First-principles data

With revPBE, we obtain for Re2AuGa (P4/mmm) a cell volume per atom of 15 Å3/atom.
With LDA (VWN), we obtain for Ag3Zn3Ga2 (P-6m2) a calculated E_gap of 0.0 eV.